Simulation summary

| Crystal | Symmetry | System | Method | Remark | Result |
|---|---|---|---|---|---|
| Sn3Bi2As6 | Cm | - | hybrid DFT (HSE06) | - | density of states within about 0.4 eV of the Fermi level 0.219 states/eV per atom |
| BaMg2Ag4Zn | R-3m | - | DFT (r2SCAN) | - | density of states within about 0.4 eV of the Fermi level 0.407 states/eV per atom |
| WB | C2/c | - | DFT (r2SCAN) | - | density of states within about 0.4 eV of the Fermi level 0.354 states/eV per atom |
| Pt5Ge | C2/m | - | r2SCAN+SOC | - | density of states within about 0.4 eV of the Fermi level 0.700 states/eV per atom |
| PtMn2Ge | P4/mmm | Zn dopant on a Ge site, substitution level 1/8 | r2SCAN+rVV10 | - | density of states within about 0.4 eV of the Fermi level 0.526 states/eV per atom; spin polarisation near the Fermi level -4.02 %; largest spin moment on one atom 3.951 μB |
| Mg2ScPd | Cmcm | - | AM05 | - | density of states within about 0.4 eV of the Fermi level 0.644 states/eV per atom |
| Ag4YMg8 | C2/m | neutral Ag vacancy defect, 26-atom supercell | DFT (PBEsol) | - | density of states within about 0.4 eV of the Fermi level 0.529 states/eV per atom |
| MnFe5Al6 | Cmmm | Cd substituting for Al (next to 6 Al, 6 Fe and 2 Mn), 1 in 18 | DFT (r2SCAN) | doubtful | density of states within about 0.4 eV of the Fermi level 0.545 states/eV per atom; spin polarisation near the Fermi level -28.01 %; net spin moment of the cell 30.28 μB; largest spin moment on one atom 3.523 μB |
| NbTiCN | P-6m2 | - | vdW-DF-C09 | - | density of states within about 0.4 eV of the Fermi level 0.483 states/eV per atom |
| L12 Ni3Fe | Pm-3m | Al substituting for Fe, 1 in 8 | DFT (r2SCAN) | - | density of states within about 0.4 eV of the Fermi level 0.584 states/eV per atom; spin polarisation near the Fermi level -52.21 %; net spin moment of the cell 37.74 μB; largest spin moment on one atom 3.210 μB |
| Rh2BaGe2 | I4/mmm | - | DFT (PBEsol) | - | density of states within about 0.4 eV of the Fermi level 0.360 states/eV per atom |
| Al3Ga5N5P3 | P3m1 | Si dopant on a Ga site (site 4 of 5), substitution level 1/15 | hybrid DFT (HSE06) | - | density of states within about 0.4 eV of the Fermi level 0.072 states/eV per atom |
| PtPdSi | P4/nmm | - | hybrid DFT (HSE06) | - | density of states within about 0.4 eV of the Fermi level 0.160 states/eV per atom |
| AgPd2Sr5 | Fmmm | neutral Sr self-interstitial, 32-atom supercell | DFT (r2SCAN) | - | density of states within about 0.4 eV of the Fermi level 0.609 states/eV per atom |
| RuZr4 | I4/m | - | N12 | - | density of states within about 0.4 eV of the Fermi level 1.133 states/eV per atom |
| Fe3LaBa2O9 | P-3m1 | neutral Ba vacancy defect, 45-atom supercell | EV93 | - | density of states within about 0.4 eV of the Fermi level 0.271 states/eV per atom; spin polarisation near the Fermi level -19.43 %; net spin moment of the cell 33.67 μB; largest spin moment on one atom 3.228 μB |
| ordered MnAs0.5Sb0.5 | P-6m2 | Bi dopant on a Sb site, doped with 16.7% bismuth | DFT (r2SCAN) | - | density of states within about 0.4 eV of the Fermi level 0.457 states/eV per atom; spin polarisation near the Fermi level -0.12 %; net spin moment of the cell 38.88 μB; largest spin moment on one atom 3.415 μB |
| Co2MoTi3Si3 | Amm2 | Hf dopant on a Ti site (site 2 of 2), substitution level 1/12 | HSE12s | - | density of states within about 0.4 eV of the Fermi level 0.336 states/eV per atom |
| ordered PtSe1.5Te0.5 | Pm | - | r2SCAN+D3(BJ) | - | density of states within about 0.4 eV of the Fermi level 0.277 states/eV per atom |
| TiLaPO | P4/nmm | As dopant on a P site, substitution level 1/8 | DFT (r2SCAN) | - | density of states within about 0.4 eV of the Fermi level 0.461 states/eV per atom |
| Zr3Sc2CaN6 | P-1 | neutral Zr vacancy defect (site 1 of 2), 36-atom supercell | r2SCAN+D3(BJ)-ATM | - | density of states within about 0.4 eV of the Fermi level 0.122 states/eV per atom |
| Pd4Hf3Ge2Si2 | C2/m | neutral Si-on-Pd antisite, 33-atom supercell | DFT (PBEsol) | - | density of states within about 0.4 eV of the Fermi level 0.392 states/eV per atom |
| Zn6NbZr | P4/mmm | Ag dopant on a Zn site (next to 4 Nb and 8 Zn), substitution level 1/24 | vdW-DF-cx | - | density of states within about 0.4 eV of the Fermi level 0.582 states/eV per atom |
| Mo3TiSe8 | Pmm2 | neutral Ti-on-Mo antisite (site 3 of 3), 48-atom supercell | DFT-LDA | - | density of states within about 0.4 eV of the Fermi level 0.510 states/eV per atom |
| ordered BaIn0.5Ga3.5 | P-4m2 | neutral Ba-on-Ga antisite (site 2 of 5), 30-atom supercell | hybrid DFT (HSE06) | - | density of states within about 0.4 eV of the Fermi level 0.241 states/eV per atom |
| Al3RhTa2 | P6_3/mmc | Hf dopant on a Ta site, substitution level 1/12 | DFT (r2SCAN) | - | density of states within about 0.4 eV of the Fermi level 0.579 states/eV per atom |
| Zr5BN4 | I4/m | Ti dopant on a Zr site (next to 1 B and 5 N), substitution level 1/15 | DFT (PBEsol) | - | density of states within about 0.4 eV of the Fermi level 0.291 states/eV per atom |
| Al3IrTa2 | P6_3/mmc | neutral Ir vacancy defect, 36-atom supercell | vdW-DF3-opt2 | - | density of states within about 0.4 eV of the Fermi level 0.566 states/eV per atom |
| ordered Ba0.5Ca0.5NiSi | P4mm | Au dopant on a Ni site, substitution level 1/8 | rev-vdW-DF2 | - | density of states within about 0.4 eV of the Fermi level 0.689 states/eV per atom |
| Sn2Co2Cu | Pmma | Al dopant on a Sn site (6-fold site), doped with 12.5% aluminum | DFT (PBEsol) | - | density of states within about 0.4 eV of the Fermi level 0.723 states/eV per atom; spin polarisation near the Fermi level -11.73 %; net spin moment of the cell 2.419 μB; largest spin moment on one atom 0.411 μB |
| GaZr3HfSi | C2 | - | HISS | - | density of states within about 0.4 eV of the Fermi level 0.550 states/eV per atom; energy of mixing from Zr4GaSi and Hf4GaSi in the I422 structure 0.654 meV/atom |
| La2CaSi2 | P4/mbm | neutral La vacancy defect, 30-atom supercell | DFT (r2SCAN) | - | density of states within about 0.4 eV of the Fermi level 0.577 states/eV per atom |